Calculated properties

Calculations on an O atom (bonded to C; O-C 1.14 Å) of intact adsorbed Ni(CO)4 on clean NiSi(010) surface (indexed in Pnma with b as the shortest axis) (surface coverage 0.89 nm⁻²) with RPBE ΔSCF on r2SCAN+rVV10 geometries (remark: its lab check passed, but had no case like this; the thin slab distorts; the surface is metastable, as it has a lower form; partly dissociated, with a bond stretched by over 18%; at best metastable, as a reacted form is lower; a charge-transfer final state, so the main line may lie higher) yield an O 1s core-level binding energy relative to EF (calibrated against one experimental peak) of 533.13 eV.

Calculations on the reaction chd* → cyclo[CH2CHCHCHCHCH]* + H* on Mo(110) precovered with 1.1 PhMe per nm² (1.75 nm² cell, chd: 1,3-cyclohexadiene) with harmonic transition-state theory on optB88-vdW//rev-vdW-DF2 (remark: the same calculation in rev-vdW-DF2 missed its lab check on clean surfaces' barriers; may be too fast, as any rise to the separated fragments isn't counted) yield a log10 k_fwd (s⁻¹) at 200 °C of 11.5, a log10 k_fwd (s⁻¹) at 300 °C of 11.8 and a log10 k_fwd (s⁻¹) at 400 °C of 12.1.

With HSE, we obtain for a Ge atom (bonded to 3 Si at 2.40 to 2.66 Å and 1 Ge at 2.44 Å; 3.5 Å from the defect's centre; 0.9 Å into the Si0.5Ge0.5 from the interface) at a Ge vacancy (charge -2; 3.5 Å into the Si0.5Ge0.5 from the interface) in a stack of fully strained Si0.5Ge0.5 epilayer on (001)-oriented silicon (remark: one small model of the interface) a ground-state intrinsic atomic orbital (IAO) charge on the germanium atom of -0.16 e.

Calculations on cleavage on the (111) plane of GaAs (F-43m) (with a stepped cut in a cell of 8.02 × 8.02 Å at 60°) with r2SCAN+rVV10 on r2SCAN geometries (remark: not checked against measurements; may depend on the slab's thickness) yield a work of cleavage into two relaxed surfaces with the energetically most favourable structure found at the r2SCAN level of 2.06 J/m^2.